DFT results

rhombohedral In2GaAlO6 (space group R3, rhombohedral), pressure: 4 GPa by PBE+D3 => average electron effective mass 0.22 m_0
hexagonal SiSbAsO7 (space group P63, hexagonal) by rev-vdW-DF2 => average electron effective mass 0.49 m_0
Ca2SrP2O8 (space group R-3m), +3.6% uniaxial strain along [0001], other dimensions held by vdW-DF-cx => average electron effective mass 1.67 m_0
monoclinic WMo3O12 (space group Pm, monoclinic), (001) in-plane biaxial strain of +1.5%, no out-of-plane cell relaxation by rVV10 => average electron effective mass 1.15 m_0
tetragonal BaPbHf2O6 (space group P4/mmm, tetragonal) by WC (remark: doubtful) => average electron effective mass 0.82 m_0
ilmenite-type manganese metagermanate (space group R-3, rhombohedral), pressure: 15 GPa by DFT (PBEsol) => average electron effective mass 0.35 m_0
indium monosulfide (InS), freestanding sheet, biaxially strained in plane by +0.5% by DFT (PBE) (remark: doubtful) => average electron effective mass 0.41 m_0
YAlO3 (space group Imma), +0.75% uniaxial strain along [001] by LAK => average electron effective mass 0.81 m_0